1. La2PtGe3 in P-3m1: r²SCAN shear modulus 56 GPa, Young's modulus 139 GPa
2. hexagonal Au2Ta(11-22) surface in P6/mmm: r²SCAN work function 4.8 eV